At the vdW-DF2 level, MoO2Cl2 adsorbed on θ-TaN(0001), with a full layer of NH in the places of the next N (coverage 1.12 per nm², intact) (remark: not checked against measurements; an idealized termination) shows an adsorption energy E_ads (negative = exothermic) of -0.84 eV.
At the r²SCAN+rVV10 level, N adatom on the bare α-Al2O3(0001) surface (0.73 adsorbates per nm²) (remark: not checked against measurements) shows an adsorption energy E_ads (negative = exothermic) of -0.99 eV and a ΔE_ads relative to ½ N2(g) of 3.80 eV.
At the optB88-vdW//rev-vdW-DF2 level, (111)-oriented Al3Sc with Al(N(CH3)2)2Br adsorbed on its Al/Sc-terminated surface (remark: the same calculation in rev-vdW-DF2 missed its lab check) shows an E_ads (negative if bound) of -2.25 eV and a ΔE_form, energy zero set by solid Al and HBr, CH4, NH3 and H2 gases of -0.37 eV.
According to r²SCAN+rVV10//rev-vdW-DF2, the N2 adsorbate on the Co/Si-terminated CoSi(100) facet (remark: the same calculation in rev-vdW-DF2 missed its lab check; the slab's lower magnetic state isn't used) has an E_ads (negative if bound) of -1.11 eV and an energy of formation from NH3(g) and H2(g) of 0.88 eV.